Calculations on IrFe4 (I4/m, no. 87) with PBEsol (remark: without LO-TO splitting) yield an ω_max(Γ) of 298 cm^-1.

Calculations on ZnCuAgSiSe4 (I-4, no. 82) (+0.5% isotropic strain within the (100) plane) with HSE12 (remark: without LO-TO splitting) yield an ω_max(Γ) of 422 cm^-1.

Calculations on RhSrO6I (P312, no. 149) with PBEsol+U (remark: without LO-TO splitting) yield an ω_max(Γ) of 656 cm^-1.

With MACE-MPA-0 (machine-learned potential), we obtain for hexagonal tricobalt nitride (remark: without LO-TO splitting) an ω_max(Γ) of 430 cm^-1.